First-principles data

| Compound | Symmetry | Theory | Volume [Å³ per atom] |
|---|---|---|---|
| rhombohedral Y2B | No. 166 | rev-vdW-DF2 | 24.6 |